DFT results

crystal; symmetry; system; functional; remark; interatomic distance between Gd and the closest of the silicon atoms neighboring it or its unrelaxed position [Å]; Gd–Si stretching force constant for the nearest Si among the neighbors of Gd and of its initial site [eV/Å²]; d(Gd–Si) for the 2nd closest Si neighboring Gd or its starting site [Å]; Gd–Si stretching force constant for the 2nd nearest Si atom among the neighbors of Gd and of its initial site [eV/Å²]; interatomic distance between Gd and the closest of the carbon atoms neighboring it or its unrelaxed position [Å]; Gd–C stretching force constant for the nearest C among the neighbors of Gd and of its initial site [eV/Å²]
4H-silicon carbide; P6₃mc; point defect Gd_C, 4H polytype, C k site, charge state +2, 1 unpaired electron, Gd relaxed off-site; PBEsol; "from a small supercell, whose images affect the defect strongly; rough, as its distortion may be an artifact of one k-point"; 2.37; 15.2; 2.39; 17.0; 2.44; 5.9